Simulation summary

- Ru11HIO47 (P1): optB86b-vdW magnetic moment 0.00 μB per atom
- Mo3Hf13N16 (Pm-3m): r²SCAN magnetic moment 0.00 μB per atom
- Ti3BO (Pnma): r²SCAN magnetic moment 0.00 μB per atom
- TiGe2O6 (Pmn21): r²SCAN magnetic moment 0.00 μB per atom
- Nb3Sc6C8 (P1): r²SCAN (remark: the magnetic order is undecided) magnetic moment 0.06 μB per atom
- In2Fe5Ti6 (I4/mmm): r²SCAN (remark: the magnetic order is undecided) magnetic moment 0.30 μB per atom
- Hf3U4P8 (R-3m): r²SCAN magnetic moment 0.00 μB per atom
- MgTaNbO6 (Cm): r²SCAN0 magnetic moment 0.00 μB per atom
- PaAgCsSbSe2 (Cmcm): r²SCAN magnetic moment 0.00 μB per atom
- CrCoO4 (P622): r²SCAN+U+rVV10 magnetic moment 0.00 μB per atom
- VNb7O20 (Immm): PBEsol magnetic moment 0.00 μB per atom
- Nb6AsSeS6 (Pm): r²SCAN magnetic moment 0.00 μB per atom
- Co7Er3BaSi7 (P4/nmm): r²SCAN (remark: 4f moments left out) magnetic moment 0.00 μB per atom
- UOCl4 (I4/m): r²SCAN magnetic moment 0.00 μB per atom
- TaAlCsSi2N5 (P3m1): r²SCAN+rVV10 magnetic moment 0.00 μB per atom
- V3O7 (I212121): r²SCAN+U magnetic moment 0.00 μB per atom
- PbCs2Se2 (P21/c): r²SCAN+rVV10 magnetic moment 0.00 μB per atom
- GaOF (Pnma): optB86b-vdW magnetic moment 0.00 μB per atom
- TiFeN2 (Fd-3m): revTPSS magnetic moment 1.00 μB per atom
- Ga15V47TiBC16 (Pm): r²SCAN magnetic moment 0.00 μB per atom
- WSr2O5 (Pnma): r²SCANh magnetic moment 0.00 μB per atom
- Ba5Ta2O9(O2) (Cmcm): r²SCAN magnetic moment 0.00 μB per atom
- SmCa4AsS4 (I4/m): r²SCAN+rVV10 (remark: 4f moments left out) magnetic moment 0.00 μB per atom
- B4As3P (Pmn21): r²SCAN magnetic moment 0.00 μB per atom